Simulation summary

RbK₅As₂ (P3m1), neutral Vac(K) (next to 3 As, 3 K and 3 Rb), 24-atom supercell, referenced to the pure elements
functional: DFT-PBEsol
E_form: 1.12 eV

Nb₃W₅ (Im3̄m), neutral Vac(W) (next to 8 W), 32-atom cell, Nb-rich growth conditions
functional: r²SCAN+rVV10
remark: doubtful: it includes the strain energy of another functional's geometry
E_form: 5.53 eV

MnCo4Al5 (P4/mmm), (110) surface, 4.0 Å film
functional: hybrid DFT (HSE06)
computed Eg: 0.00 eV

Ag₂ZnSiO₄ (I4̄)
functional: MACE-MPA-0+D3(BJ) (machine-learned potential)
remark: doubtful: the cell is unstable against strain in DFT
elastic stiffness coefficient c11: 119.0 GPa
elastic stiffness coefficient c12: 119.7 GPa
elastic stiffness coefficient c13: 92.36 GPa
elastic stiffness coefficient c33: 105.9 GPa
elastic stiffness coefficient c44: -13.52 GPa

TiAl₈ (I4/mmm)
functional: SevenNet-l3i5 (machine-learned potential)
formation energy: -0.17 eV atom⁻¹

Cu₂GeS₃ (copper germanium sulphide) (Cmc2₁), Sn(Ge), substituted fraction x = 1/6
functional: hybrid DFT (HSE06)
substitution energy: 0.09 eV

BaMg₂S₃ (Immm), neutral Vac(Mg), 30-atom supercell, referenced to the pure elements
functional: MACE-MPA-0 (machine-learned potential)
E_form: 4.17 eV

ZnTa₂O₆ (zinc tantalate) (P4₂/mnm), S(O) (site 1 of 2), 8.33% S-doped
functional: r²SCAN+D3(BJ)-ATM
computed largest eigenvalue gap in the neighborhood of the Fermi level: 2.739 eV
computed energy gap between occupied and unoccupied states: 2.739 eV
experiment: undoped ZnTa2O6 (Pbcn): band gap 4.36 eV

Sn (elemental tin) (Pa3̄)
functional: DFT (r2SCAN)
D(E) averaged from about 0.2 eV below to about 0.2 eV above EF: 0.566 states/eV per atom

La₂Pt₄Al₃Si (C222), Ga(Pt) (site 3 of 3), substituted fraction x = 1/12
functional: r²SCAN+D3(BJ)
remark: doubtful: it includes the strain energy of another functional's geometry
substitution energy: 1.58 eV

Mg₃Pd₂Au₄Zn₃ (Imm2)
functional: DFT-PBEsol
bulk modulus K: 121 GPa

Sc₂CrPt₉ (P4/mmm), neutral Bᵢ, simulation box of 24 atoms
functional: DFT-PBEsol
D(E) averaged from about 0.4 eV below to about 0.4 eV above EF: 0.680 states/eV per atom
degree of spin polarisation around EF: 42.11 %
net spin magnetic moment per cell: 5.677 μB
largest local magnetic moment (spin contribution): 2.968 μB